Compound; Case; Functional; Outward normal displacement Δz of WF2 at 184.49 fs [Å]; Outward normal displacement Δz of WF2 at 236.79 fs [Å]; Outward normal displacement Δz of WF2 at 302.17 fs [Å]
initially clean W(110) surface with F at a coverage of 7.1 × 10¹⁴ cm⁻²; recoil ejection of WF2 from the surface, kick along the outward normal to the group WF2 as a whole with ligands that it shared with its neighbours, which has 10 W-W and 3 F-W bonds to the surface and whose W lies 1.55 Å below the highest atom, 0.85 nm² cell at 0 K, one trajectory after a recoil of 12.25 eV; r2SCAN molecular dynamics; 3.52; 4.01; 4.52